Computed values

glassy 86.4SiO2–13.6Y2O3 (mol%) was studied in r2SCAN with HSE06's shift (remark: a learned potential made the glass), where its calculated Tauc bandgap E_g equals 6.574 eV and its refractive index at 633 nm equals 1.596.
Within r2SCAN with HSE06's shift, glassy 14.1La2O3–14.1Ta2O5–71.8TeO2 (mol%) (remark: a learned potential made the glass) is found to have a calculated Tauc bandgap E_g of 3.885 eV and a refractive index at 633 nm of 2.097.
Within r2SCAN with HSE06's shift, glassy 93GeO2–7ZnO (mol%) (remark: a learned potential made the glass) is found to have a calculated Tauc bandgap E_g of 4.805 eV and a refractive index at 633 nm of 1.639.
glassy 54.5La2O3–19.1Al2O3–18.2ZrO2–8.2Ta2O5 (mol%) was studied in r2SCAN with HSE06's shift (remark: a learned potential made the glass), where its calculated Tauc bandgap E_g equals 5.259 eV and its refractive index at 633 nm equals 2.011.
amorphous Si82Y18 oxide was studied in r2SCAN with HSE06's shift (remark: a learned potential made the glass), where its calculated Tauc bandgap E_g equals 6.720 eV and its refractive index at 633 nm equals 1.563.
Within r2SCAN with HSE06's shift, glassy 84.2SnO2–6In2O3–3.3Ga2O3–6.6ZnO (mol%) (remark: a learned potential made the glass) is found to have a calculated Tauc bandgap E_g of 2.257 eV and a refractive index at 633 nm of 2.067.
glassy Al0.92Hf0.08O1.178N0.241 was studied in r2SCAN with HSE06's shift (remark: a learned potential made the glass), where its calculated Tauc bandgap E_g equals 4.925 eV and its refractive index at 633 nm equals 1.803.
Within r2SCAN with HSE06's shift, glassy Ge30As11Se52S7 (remark: a learned potential made the glass; this method failed a lab check: Tauc gap, between like materials) is found to have a calculated Tauc bandgap E_g of 1.597 eV.
glassy Ge49Sb12Se39 was studied in r2SCAN with HSE06's shift (remark: a learned potential made the glass; this method failed a lab check: Tauc gap, between like materials), where its calculated Tauc bandgap E_g equals 0.560 eV.
Within r2SCAN with HSE06's shift, amorphous Sb53Se30S11Te6 (remark: a learned potential made the glass; this method failed a lab check: Tauc gap, between like materials) is found to have a calculated Tauc bandgap E_g of 0.693 eV.
amorphous Zr45Ta37Ti18 oxide was studied in r2SCAN with HSE06's shift (remark: a learned potential made the glass), where its calculated Tauc bandgap E_g equals 4.580 eV and its refractive index at 633 nm equals 2.174.
amorphous As27Ge21Si18Se34 was studied in r2SCAN with HSE06's shift (remark: a learned potential made the glass; this method failed a lab check: Tauc gap, between like materials), where its calculated Tauc bandgap E_g equals 0.931 eV.